DFT results

Experiment gives Al (Fm-3m) a mean surface energy of 0.98 J/m².
Task: estimate the PET-OMAD-S (machine-learned potential) result for aluminum (111) (slab thickness = 7.0 Å).
Answer: specific surface energy 0.9 J/m²

Q: What does PBEsol give for the (100) surface of Ni2TlS2 in I4/mmm (5.6 Å film)?
A: The specific surface energy is 0.6 J/m².

Q: What does PET-OMat-S (machine-learned potential) give for the (010) surface of CoNiSi2 in Pmc21 (17.2 Å film)?
A: The specific surface energy is 2.9 J/m².

Q: What does PBE+D3(BJ) give for AgInSTe (11-20) in R3m, #160 (slab thickness = 5.9 Å) (remark: doubtful: it includes the strain energy of another functional's geometry)?
A: The specific surface energy is 0.7 J/m².

Task: estimate the r2SCAN+SOC result for the (010) surface of Pt2GeSi in Pmc21 (18.3 Å film) (remark: doubtful: it includes the strain energy of another functional's geometry).
Answer: specific surface energy 1.8 J/m²

Q: What does PBEsol give for the (11-20) surface of HfTaSi2 in R-3m (3.7 Å film)?
A: The specific surface energy is 2.0 J/m².

Task: estimate the MACE-MPA-0 (machine-learned potential) result for VSnH (11-20) in P-6m2, #187 (slab thickness = 8.1 Å).
Answer: specific surface energy 0.9 J/m²

Task: estimate the MACE-MPA-0 (machine-learned potential) result for TiNbO₄ (100) in I-4m2, #119 (slab thickness = 3.9 Å).
Answer: specific surface energy 0.6 J/m²